{"compound": "Pd2AuO4", "space_group": "I41/a, no. 88", "method": "r2SCAN", "volume-specific absorption cross-section σ_abs/V of a small sphere in H₂O (400–700 nm) [μm²/μm³]": 13, "volume-specific absorption cross-section σ_abs/V of a small sphere in H₂O (700–1350 nm) [μm²/μm³]": 8.2}
{"compound": "HfRhAu", "space_group": "P4/nmm", "method": "r2SCAN", "volume-specific absorption cross-section σ_abs/V of a small sphere in H₂O (400–700 nm) [μm²/μm³]": 9.7, "volume-specific absorption cross-section σ_abs/V of a small sphere in H₂O (700–1350 nm) [μm²/μm³]": 8.1}